Task: estimate the MACE-MPA-0 (machine-learned potential) result for C4HfTa3 [#12].
Answer: B0 358 GPa